Task: estimate the r2SCAN, from the optical spectrum result for Ti6Al2C (Fm-3m).
Answer: plasma energy of the free electrons 1.95 eV

Task: estimate the r2SCAN, from the optical spectrum result for BeB2 (Cmcm).
Answer: plasma energy of the free electrons 5.27 eV

Q: What does r2SCAN+rVV10, from the optical spectrum give for MnFeAl (P4/nmm)?
A: The plasma energy of the free electrons is 3.80 eV.

Task: estimate the r2SCAN, from the optical spectrum result for Nb8V (I4/mmm).
Answer: plasma energy of the free electrons 5.78 eV

Q: What does r2SCAN+rVV10, from the optical spectrum give for Ni2BiTe (P-6m2)?
A: The plasma energy of the free electrons is 5.11 eV.

Q: What does r2SCAN, from the optical spectrum give for CaNiIn4 (Cmcm)?
A: The plasma energy of the free electrons is 5.12 eV.

Q: What does r2SCAN, from the optical spectrum give for ordered VW0.5Mo0.5 (Fm-3m)?
A: The plasma energy of the free electrons is 7.75 eV.

Q: What does r2SCAN, from the optical spectrum give for YAgAl2 (R-3m)?
A: The plasma energy of the free electrons is 3.55 eV.

Q: What does r2SCAN+rVV10, from the optical spectrum give for Mg6GaGe2 (Immm) (wavelength: 1240, thickness: 10)?
A: The plasma energy of the free electrons is 3.31 eV.

Task: estimate the r2SCAN, from the optical spectrum result for ZrSnTe (P4/nmm).
Answer: plasma energy of the free electrons 2.29 eV

Q: What does r2SCAN, from the optical spectrum give for Y2NiGe6 (Amm2)?
A: The plasma energy of the free electrons is 4.09 eV.

Q: What does r2SCAN, from the optical spectrum give for NbTeSe (P63mc)?
A: The plasma energy of the free electrons is 2.70 eV.